At the HSE06 (relaxed in HSE06) level, a peroxide defect formed by hole self-trapping (charge state +2) in amorphous In-Ga-Zn-O (In:Ga:Zn = 4:1:1) (on atoms within a few Å of an O site at the top of the valence band, originally bonded to Ga at 1.83 Å, Zn at 1.94 Å, Zn at 2.10 Å, In at 2.17 Å) (remark: a learned potential made the glass; not checked against measurements, and a related check on crystals missed; one site in one model; includes a lasting rearrangement of the glass; a lower form of another sort isn't counted) shows a defect correlation energy U_eff of -0.94 eV. At the DFT (PBEsol) level, Ti on Ag's site in Ag in Fm-3m shows a m_loc (solute) of 0.7 μ_B and a defect-induced change in total magnetic moment of 1.0 μ_B. According to G0W0@r2SCAN + r2SCAN+rVV10 relaxation energies, a tin-for-arsenic substitution in α-arsenic(III) telluride in C2/m, monoclinic (4i Wyckoff site, 6 Te neighbours, mean distance 2.87 Å) (remark: spin-orbit coupling matters here, and is left out; a charge may not be stable; not converged with the cell's size; not checked against measurements) has a (0/1+) donor level above the valence band of 0.40 eV and a (1-/0) acceptor level above the valence band of 0.42 eV. According to ωB97M-V//r2SCAN+rVV10, the reaction O-H* + MoO2Cl2 → O-MoOCl2(OH)* on non-crystalline Ta₂O₅ with 4.7 surface OH groups per square nanometer (slab cell with a surface area of 1.27 nm²) (remark: r2SCAN+rVV10 missed its lab check on barriers; a lower path may exist; a proton moves first, over the path's highest saddle; includes a surface proton's move; one patch of a glass that a learned potential made; other bonds change too; the slab has a lower form) has an energy barrier with respect to the adsorbed state of 0.26 eV. According to B2GP-PLYP-D3(BJ)//ωB97X-D3(BJ), the gas-phase dissociative electron attachment e⁻ + WCl5(NEtMe) → WCl4(NEtMe) + Cl⁻ (remark: not checked against measurements) has a thermochemical threshold Eth(0 K) of -1.04 eV. At the HSE06 on r2SCAN geometries level, an In atom (neighbours O at 2.16, 2.18, 2.20, 2.24, 2.30 and 2.32 Å; nearest metal Ga at 3.12 Å; 2.5 Å from the defect) at an O vacancy (charge +1; the missing O was bonded to 3 In; nearest metals In at 2.0 Å, In at 2.1 Å, In at 2.5 Å, Zn at 3.4 Å and Ga at 3.5 Å) in amorphous In-Ga-Zn oxide (In:Ga:Zn = 2:3:1) (remark: a learned potential made the glass; this form is never the stable one in HSE06) shows a Ns↑ − Ns↓ in the atom's PAW sphere of 0.003 electrons, an atomic p spin population (PAW sphere) of 0.002 electrons and a nd↑ − nd↓ in the atom's PAW sphere of 0.001 electrons. At the r2SCAN-D4//ωB97X-D3(BJ) level, gaseous SeCl3 (name: selenium trichloride) (remark: not checked against measurements) shows a first vertical ionization energy of 9.37 eV, an adiabatic ionization energy of 8.25 eV, a vertical electron affinity of 2.76 eV and a vertical electron detachment energy of the anion of 3.89 eV. At the LAK on r2SCAN geometries level, an O atom (bonded to 2 In and 1 Ga; to 2 In and 2 Ga without the defect; 2.66 Å from the defect) at an O vacancy holding two H (charge +2; as one H on metal and a hydroxyl; the missing O was bonded to 1 In, 1 Ga and 1 Zn; nearest metals Ga at 1.8 Å, In at 2.1 Å, Zn at 2.6 Å, Ga at 3.1 Å and Zn at 3.8 Å) in a-InGaZnO₄ at a low density of 4.75 g/cm³ (remark: such values missed their lab check; a learned potential made the glass) shows a C_Q (e²qQ/h) of ¹⁷O of 4.65 MHz. At the DFT-LDA level, the antipolar Pbca polymorph of ZrO₂ co-substituted with gadolinium (6.25% of metal sites) and germanium (3.12% of metal sites) and compensated by oxygen vacancies (1.56% of oxygen sites) (zero external stress, random alloy modelled by one Zr₂₉Gd₂GeO₆₃ SQS) (remark: not checked against measurements) shows a shortest pseudocubic lattice parameter of 5.013 Å, a middle pseudocubic lattice parameter of 5.034 Å and a pseudocubic long-axis length of 5.217 Å. At the r2SCAN+rVV10 level, a cubic MgO (110) slab model (rock salt, Fm-3m, 10 cation layers, no substrate) (cell: 2×2, cell area: 50 Å², HCl uptake: 2 per face per cell) (remark: not checked against measurements) shows a relative change in interlayer spacing from the bulk value for cation layers 1 and 2 (layer 1 at the surface, mean of the two faces) of -2.8 %, a relative change in interlayer spacing from the bulk value for cation layers 2 and 3 (layer 1 at the surface, mean of the two faces) of 0.8 %, a relative change in interlayer spacing from the bulk value for cation layers 3 and 4 (layer 1 at the surface, mean of the two faces) of 0.1 %, a relative change in interlayer spacing from the bulk value for cation layers 4 and 5 (layer 1 at the surface, mean of the two faces) of -0.1 % and a relative change in interlayer spacing from the bulk value for cation layers 5 and 6 (layer 1 at the surface, mean of the two faces) of 0.2 %. At the transition-state theory on rev-vdW-DF2//r2SCAN+rVV10 level, the reaction [C4H9S]* + AlCl3 → Cl* + [C4H9S]AlCl2 at a full inhibitor layer of butanethiol (bound by BuSH → C4H9S* + ½ H2; 5.7 per nm²) on bare (0001) face of ruthenium (in-plane cell area 1.57 nm², pressure of the gas 10 Pa) (remark: not checked against measurements; from a constrained structure, not a true saddle; the top may be a constrained point on the way into the layer; with estimated vibrations) shows an activation energy for reaction out of the adsorbed state from the Arrhenius equation at 250 °C of 2.18 eV, a log10 of the rate constant from the adsorbed state in s⁻¹ at 250 °C of -7.5, a decadic logarithm of the reverse reaction rate constant, k in s⁻¹, at 250 °C of 5.0 and a decadic logarithm of the reaction probability per incident molecule at 250 °C of -21.4. At the HSE06 on r2SCAN+rVV10 geometries level, polar orthorhombic HfO₂ whose cation sites are 3.12% Al and 3.12% Gd, with 1.56% of the O sites vacant to compensate (cell relaxed to zero stress, single Hf₃₀AlGdO₆₃ SQS, all units switched together via the tetragonal structure) (remark: the tetragonal structure is distorted; 4f levels left out) shows a calculated Eg (at the transition state) of 5.91 eV. According to CCSD(T) with measured sublimation enthalpies and rev-vdW-DF2's formation energy of the solid, the reaction 2 Ru(C6H6)(chd)(g) + 3 SiH2I2(g) → Ru2Si3(s) + 4 C6H6(g) + 5 H2(g) + 3 I2(g) (chd: 1,3-cyclohexadiene) has a reaction enthalpy at 298 K of -1.04 eV. According to B2GP-PLYP-D3(BJ)//ωB97X-D3(BJ), dissociative ionization of gas-phase RuOI by electron impact to give RuO⁺ + I + 2e⁻ (remark: not checked against measurements; includes a large, rough spin-orbit shift; a ground state's spin is unsure) has a thermochemical threshold Eth(0 K) of 11.02 eV. At the PW6B95-D3(BJ)//ωB97X-D3(BJ) level, the gas-phase ligand-exchange reaction SiH₂I₂ + AlH₃ → SiH₃I + AlH₂I (remark: not checked against measurements) shows a ΔH_rxn at 298 K of -73.8 kJ mol⁻¹. According to HSE06-D3(BJ)//r2SCAN+rVV10, the reaction N-H* + MoO2Cl2 → N-MoO2Cl* + HCl at a full inhibitor layer of 1,2-ethanedithiol (bound by ethanedithiol + NH2* → C2H5S2* + NH3; 3.4 per nm²), less one molecule per cell, on amorphous Si₃N₄ film surface with NH₂ and NH site densities of 4.3 and 4.3 nm⁻², respectively (slab cell with a surface area of 1.16 nm²) (remark: not checked against measurements; its edge-sharing tetrahedra may be unusually reactive; one patch of a glass that a learned potential made; the reference layer relaxed to a lower form; the slab has a lower form) has an E(adsorbed products) − E(separated reactants) of -0.58 eV and an E(separated products) − E(separated reactants) of -0.19 eV. At the rev-vdW-DF2 level, the (130) surface of ZrSi2 in Cmcm (outer planes as cut: Si/Si/ZrSi/Si at depths of 0.0/1.5/1.7/2.7 Å, axes: 3.7 × 14.8 × 3.7 Å) (remark: not checked against measurements; the surface reconstructs far from this termination) shows a surface energy γ (at mid-range chemical potentials) of 1.76 J/m2, a surface energy γ (Si-poor limit) of 1.79 J/m2 and a surface energy γ (Si-rich limit) of 1.74 J/m2. At the DFT (PBEsol) level, wurtzite Al0.67Sc0.33N with Zn on 8.33% of the cation sites and Hf on 8.33% of the cation sites (stress-free, one quasi-random Al24Sc16Hf4Zn4N48 cell, single domain) (remark: the same calculation in r2SCAN+rVV10 missed its lab check; functionals disagree widely) shows a d33,f (clamped film, along c) of 27.89 pm/V. At the ωB97M-V//ωB97X-D3(BJ) level, the gas-phase dissociation ZrCl3(NEt2)⁻ → ZrCl2(NEt2) + Cl⁻ (remark: not checked against measurements) shows a reaction energy for dissociation at 0 K of 2.56 eV. According to r2SCAN-D4//ωB97X-D3(BJ), the gas-phase dissociative electron attachment e⁻ + GaCpMe2 → GaMe2 + Cp⁻ (remark: not checked against measurements) has a thermochemical threshold Eth(0 K) of 1.14 eV. According to DFT (r2SCAN), wurtzite GaN co-doped with Zn (8.33% of cation sites) and Si (8.33% of cation sites) ((0001) film, in-plane biaxial strain +2%, a single quasi-random Ga₄₀Zn₄Si₄N₄₈ configuration) (remark: the same calculation in r2SCAN+rVV10 missed its lab check) has an ε∞,⊥ of 5.51 and an εzz^∞ (z ∥ c) of 5.56. At the PBE0-D3(BJ)//ωB97X-D3(BJ) level, the gas-phase dissociative ionization e⁻ + In(OiPr) → In + OiPr⁺ (rearranged) + 2 e⁻ (remark: not checked against measurements) shows a thermochemical threshold Eth(0 K) of 8.98 eV. At the rev-vdW-DF2 level, IrCp adsorbed on Si-terminated IrSi(011) (axes b < a < c) shows a smallest bond length between Ir of the adsorbate and Si of the surface of 2.34 Å, a shortest adsorbate-surface Ir-Ir bond length of 2.79 Å, a r_max(Ir–C), adsorbate-internal bonds of 2.26 Å and a maximum C-C bond length within the adsorbate of 1.44 Å. At the DFT-LDA level, ZrO₂:Ti (Pca2₁, Ti on 6.25% of cation sites) (film orientation (001), biaxial strain 0%, alloy model: one Zr₃₀Ti₂O₆₄ SQS, domain state: single, tensor axes: 1 = long axis, 3 = P direction from the fluorite reference) (remark: not checked against measurements) shows an elastic tensor component C44 of 84 GPa, an elastic tensor component C55 of 88 GPa and an elastic tensor component C66 of 128 GPa. At the optB88-vdW//rev-vdW-DF2 level, the reaction IrO(cod)* → Ir(cod)* + O* on Ir(111) (cod: 1,5-cyclooctadiene) (remark: this method puts whole depositions too far uphill) shows a ΔrE for separately adsorbed species of -0.27 eV. At the harmonic transition-state theory on rev-vdW-DF2 level, SiHF_ads → SiF_ads + H_ads on silicon-terminated tetragonal MoSi₂(112) (remark: this method missed its lab check on barriers; the surface itself rearranges) shows a decadic logarithm of the forward rate coefficient in s⁻¹ at 200 °C of 5.9, a decadic logarithm of the forward rate coefficient in s⁻¹ at 300 °C of 7.0, a decadic logarithm of the forward rate coefficient in s⁻¹ at 400 °C of 7.8 and a common logarithm of the rate constant of the back reaction in s⁻¹ per site, at 300 °C and unit coverages of 6.0. At the B3LYP-D4/C-PCM level, the fourth transition state in the aqueous cleavage of the Si-O bond of SiF3-OSiH3 (a cluster model of SiO2) by H2F3⁻ (3 further explicit waters, etchant at 1 mol/L, associative path; at this point: Si-O breaks) shows a Si-O bond distance (bond to the leaving group) of 3.066 Å and an imag. freq. (abs. value) of 53 cm⁻¹. At the a collision-limit estimate on PBE0-D3(BJ) level, the gas-phase reaction BBr → B + Br (remark: not checked against measurements) shows a log10 of the upper limit to the high-pressure-limit rate constant (s⁻¹) at 200 °C of -31.7, a log10 of the upper limit to the high-pressure-limit rate constant (s⁻¹) at 300 °C of -23.5 and a log10 of the upper limit to the high-pressure-limit rate constant (s⁻¹) at 400 °C of -17.7. According to optB88-vdW//rev-vdW-DF2, the reaction Si3H8* → SiH3SiH2* + SiH3* on Sc/Si-terminated ScSi(010) (axes c < a < b) (remark: the same calculation in rev-vdW-DF2 missed its lab check; it probably has a faster way to split) has an intrinsic activation energy of the surface step, from the adsorbed reactant of 0.05 eV and a transition-state energy relative to the gas-phase reactant of -2.17 eV. According to DFT (r2SCAN), a gallium-for-tin substitution neighboring an oxygen monovacancy in rutile stannic oxide in P4₂/mnm, tetragonal (charge state +1) has a q_Bader(O) averaged over 4 atoms 2.1 Å from the defect center of -1.28 e, a Bader partial charge q on one oxygen atom lying 3.0 Å from the defect center of -1.29 e, a mean net Bader charge of 2 tin atoms located 3.2 Å from the center of the defect (algebraically lower of 2 site types there) of 2.49 e, a mean net Bader charge of 2 tin atoms located 3.2 Å from the center of the defect (algebraically higher of 2 site types there) of 2.57 e, a Bader partial charge q on one oxygen atom lying 3.4 Å from the defect center of -1.27 e and a q_Bader(O) averaged over 2 atoms 3.5 Å from the defect center of -1.28 e. According to r2SCAN-D4//ωB97X-D3(BJ), the gas-phase dissociative ionization e⁻ + ZrCpCl2 → ZrCl2⁺ + Cp + 2 e⁻ (remark: not checked against measurements) has a thermochemical threshold Eth(0 K) of 11.78 eV. At the r2SCAN+rVV10 level, CF₄ on (2×1) Si₀.₅Ge₀.₅(100) with the dimer dangling bonds saturated by chlorine, one Cl per dimer atom (non-dissociative adsorption, θ = 0.82 nm⁻²) (remark: not checked against measurements; one random arrangement of the alloy) shows a ΔE_ads (negative means binding) of -0.16 eV.